Calculated properties

Mo [#229], Ru_Mo–F_Mo pair (with F off-center), 108 atoms in the defect-free supercell | DFT (r2SCAN) | Ru–F separation in the most stable configuration found: 3.45 Å